Calculated properties

According to r2SCAN, 2H-Ni7La2 has an interband ε2 (3 eV) of 14 and an interband ε2 (5 eV) of 8.6.